Computed values

an adlayer of C6H6 on Ru(10-15), 1.69 nm² cell
functional: r2SCAN+rVV10//rev-vdW-DF2
remark: not checked against measurements; at best metastable in rev-vdW-DF2; a forced packing, past saturation
coverage-averaged adsorption energy at 3.5/nm², per adsorbate, negative when stable: -1.46 eV